When V_O^{0} in NbO in #221 (24-atom cell, O-rich growth conditions) is calculated with GGA-PBE (remark: doubtful: it includes the strain energy of another functional's geometry), the formation enthalpy is 5.60 eV.
We ran SevenNet-l3i5 (machine-learned potential) on Se_Te^{0} in ordered HfSe1.5Te0.5 in #156 (24-atom cell, μ_i = μ_i(pure element)) (remark: doubtful: it includes the strain energy of another functional's geometry) and found that its formation enthalpy is -0.91 eV.
When V_Sn^{0} in C1b AuMnSn (24-atom cell, μ_i = μ_i(pure element)) is calculated with r²SCAN, the formation enthalpy is 2.34 eV.
We ran LAK on a neutral O vacancy (site 9 of 10) in kyanite (Al2SiO5) in P-1 (32-atom cell, from the pure elements) (remark: doubtful: it includes the strain energy of another functional's geometry) and found that its formation enthalpy is 6.73 eV.